- C15 Be₂Cu, Pd atom occupying a Cu lattice site (Pd_Cu), 25% Pd: DFT (PBEsol) density of states within about 0.4 eV of the Fermi energy 0.184 states/eV per atom
- CaIrO3 in Cmcm: LDA (VWN) density of states within about 0.4 eV of the Fermi energy 0.543 states/eV per atom, largest on-site spin moment 0.000 μB
- NbWMo₂Se₈ in No. 187, S atom occupying a Se lattice site (S_Se) (site 4 of 4), 1 in 24: r2SCAN+D3(BJ) density of states within about 0.4 eV of the Fermi energy 0.221 states/eV per atom
- Hf₂CN in No. 123: optB86b-vdW density of states within about 0.4 eV of the Fermi energy 0.223 states/eV per atom, ΔE_mix vs. Fm3̄m HfN and Fm3̄m HfC -63.88 meV atom⁻¹
- ZrTi3Mo4Si8 in C2, Fe substituting for Mo (next to 6 Si and 6 Ti), 1 in 8: r2SCAN meta-GGA density of states within about 0.4 eV of the Fermi energy 0.612 states/eV per atom
- Hf₂S (dihafnium sulfide) in No. 194, Se atom occupying a S lattice site (Se_S), 1 in 8: DFT (PBE) (remark: doubtful) density of states within about 0.4 eV of the Fermi energy 0.426 states/eV per atom
- MnFe₂Pt₄Ni₅ in No. 99: WC density of states within about 0.4 eV of the Fermi energy 0.827 states/eV per atom, spin polarisation near the Fermi level -34.95 %, largest on-site spin moment 3.398 μB
- Hf₈N₅ in No. 115, neutral interstitial O atom (Oᵢ), 26-atom cell: r2SCAN+rVV10 density of states within about 0.4 eV of the Fermi energy 0.417 states/eV per atom
- ordered W₀.₅Mo₀.₅C in No. 164: DFT-LDA density of states within about 0.4 eV of the Fermi energy 0.304 states/eV per atom
- MgSc in No. 123: WC density of states within about 0.4 eV of the Fermi energy 1.089 states/eV per atom
- YCo₂Ge₂ in No. 139, neutral Y vacancy (V_Y), 25-atom cell: r2SCAN meta-GGA (remark: doubtful: the average over energy may be far from the value at the Fermi level itself, and can even change the other way) density of states within about 0.4 eV of the Fermi energy 0.539 states/eV per atom
- L12 Pt₃Cd: r2SCAN meta-GGA density of states within about 0.4 eV of the Fermi energy 0.778 states/eV per atom
- TiMoAl₆ in No. 12: DFT (PBEsol) density of states within about 0.4 eV of the Fermi energy 0.309 states/eV per atom
- RuCuAl₄ in No. 166, Zn atom occupying an Al lattice site (Zn_Al) (10-fold site), 6.25% Zn: DFT-LDA density of states within about 0.4 eV of the Fermi energy 0.394 states/eV per atom
- MoSiC₂ in No. 186, Nb atom occupying a Mo lattice site (Nb_Mo), 12.5% Nb: WC density of states within about 0.4 eV of the Fermi energy 0.422 states/eV per atom
- WMoS₂Te₂ in No. 6: r2SCAN+rVV10 density of states within about 0.4 eV of the Fermi energy 0.276 states/eV per atom
- Ti₂InC in No. 194, neutral C interstitial (Cᵢ), 32-atom cell: r2SCAN meta-GGA density of states within about 0.4 eV of the Fermi energy 0.410 states/eV per atom
- anti-ThCr2Si2-type La₂BiO₂: r2SCAN meta-GGA density of states within about 0.4 eV of the Fermi energy 0.165 states/eV per atom
- RhCu₃Al₈ in No. 5, neutral Cu vacancy (V_Cu) (next to 8 Al and 2 Cu), 36-atom cell: DFT (PBE) density of states within about 0.4 eV of the Fermi energy 0.384 states/eV per atom
- ZrN (zirconium nitride) in No. 194, neutral interstitial H atom (Hᵢ), 36-atom cell: r2SCAN meta-GGA density of states within about 0.4 eV of the Fermi energy 0.245 states/eV per atom
- ordered Si₁.₅Ge₀.₅C in No. 4: r2SCAN meta-GGA density of states within about 0.4 eV of the Fermi energy 0.095 states/eV per atom
- TaTi₃Si₄ in No. 47, Ge atom occupying a Si lattice site (Ge_Si) (site 2 of 2), 1 in 16: DFT (PBEsol) density of states within about 0.4 eV of the Fermi energy 0.590 states/eV per atom
- Al (aluminum), Pb at a substitutional site (Pb_Al), 1.85% Pb: r2SCAN meta-GGA density of states within about 0.4 eV of the Fermi energy 0.347 states/eV per atom
- InAlBAs3 in P3m1, Hg substituting for In, 1 in 4: DFT (PBE) density of states within about 0.4 eV of the Fermi energy 0.109 states/eV per atom
- Heusler LiIrGa₂: DFT (PBEsol) density of states within about 0.4 eV of the Fermi energy 0.389 states/eV per atom
- LiSb in P4/mmm, neutral Sb-on-Li antisite, 32-atom cell: r2SCAN meta-GGA (remark: doubtful) density of states within about 0.4 eV of the Fermi energy 0.300 states/eV per atom
- WN (tungsten mononitride) in No. 194, In atom occupying a W lattice site (In_W) (site 2 of 2), 1 in 16: r2SCAN meta-GGA density of states within about 0.4 eV of the Fermi energy 0.292 states/eV per atom
- ordered Hf₀.₄Ti₀.₆N in No. 12, Zr atom occupying a Hf lattice site (Zr_Hf), 25% Zr: LAK density of states within about 0.4 eV of the Fermi energy 0.381 states/eV per atom
- ordered Al₀.₅In₀.₅ in No. 123: DFT-LDA density of states within about 0.4 eV of the Fermi energy 0.428 states/eV per atom, ħω_p (directional average) 11.83 eV, basal-plane Drude plasma energy ħω_p 11.35 eV, bare c-axis plasma frequency ωp,c 12.73 eV, ρ × λ (directional average) 5.762 10⁻¹⁶ Ω m², resistivity–mean free path product in the basal plane 6.211 10⁻¹⁶ Ω m²
- Ti5Si3 in P63/mcm: RPBE density of states within about 0.4 eV of the Fermi energy 0.681 states/eV per atom
- Nb4TaN5 in Amm2: DFT-LDA density of states within about 0.4 eV of the Fermi energy 0.122 states/eV per atom
- Fe (iron) in No. 225, neutral interstitial H atom (Hᵢ), 27-atom cell: DFT (PBEsol) (remark: doubtful: the cells may be in different spin or electronic states, so their differences needn't come from the stated change) density of states within about 0.4 eV of the Fermi energy 1.454 states/eV per atom, spin polarisation near the Fermi level -1.80 %, net magnetic moment of the simulation cell (spin only) 3.486 μB, largest on-site spin moment 1.267 μB